tetragonal AlN [P4_2/mnm] / PBEsol on HSE06 bands+SOC / isotropic average of the electron mobility at room temperature 1083 cm²/Vs / μe,ab (300 K) 1068 cm²/Vs / c-axis electron mobility at room temperature 1113 cm²/Vs / longitudinal electron mobility (parallel to stress, 300 K) 1068 cm²/Vs / electron mobility μe at room temperature averaged over directions normal to the stress axis 1090 cm²/Vs / hole mobility μh at room temperature (averaged over directions) 69.76 cm²/Vs; vs measured: AlN (P63mc): electron mobility 426 cm²/(V s); AlN (wurtzite, P63mc): hole mobility 14 cm²/(V s) (300 K, intrinsic)
rhombohedral VCoO3 [R-3] / DFT (PBEsol) (remark: doubtful; without LO-TO splitting) / maximum zone-center phonon frequency (no LO-TO splitting) 621 cm-1